Crystal & Symmetry & Method & Screening parameter [Å⁻¹] \\
\hline
TiLi$_4$S$_4$ & I$\bar{4}$2m, no. 121 & a fit to the RPA's screening (on r2SCAN's bands) & 1.17 \\